{"compound": "α-cristobalite SiO₂(101) at a hydroxyl coverage of 4.9 nm⁻² (one OH per silanol Si)", "system": "reaction B-O-H* + SiCl4 → B-O-SiCl3* + HCl (next cycle's ligand exchange; following O-H* + BCl3 → O-BCl2* + HCl and then O-BCl2* + H2O → O-BCl(OH)* + HCl and then O-BCl(OH)* + H2O → O-B(OH)2* + HCl; the grafted B is bonded to one O of the surface), simulation box cross-sectional area: 1.63 nm2", "method": "RPBE//r2SCAN+rVV10", "remark": "not checked against measurements", "pre-reaction adsorption energy (negative = energetically favorable) [eV]": 0.29, "reaction energy with reactants and products at infinite separation [eV]": 0.13, "final-state energy with the by-product desorbed, referenced to the isolated reactants (best site found) [eV]": 0.27, "E(adsorbed products before desorption) − E(separated reactants) [eV]": 0.10, "E_des of the gas-phase product [eV]": 0.03}
{"compound": "β-Si₃N₄(0001) with NH₂ at 6.0 × 10¹⁴ cm⁻² and NH at 6.0 × 10¹⁴ cm⁻²", "system": "reaction N-H* + Al(NMe2)3 → N-Al(NMe2)2* + HNMe2 (first ligand exchange), simulation box cross-sectional area: 1.50 nm2", "method": "rev-vdW-DF2//r2SCAN+rVV10", "remark": "not checked against measurements", "pre-reaction adsorption energy (negative = energetically favorable) [eV]": -1.22, "reaction energy with reactants and products at infinite separation [eV]": -0.27, "final-state energy with the by-product desorbed, referenced to the isolated reactants (best site found) [eV]": -0.94, "E(adsorbed products before desorption) − E(separated reactants) [eV]": -1.71, "E_des of the gas-phase product [eV]": 1.44}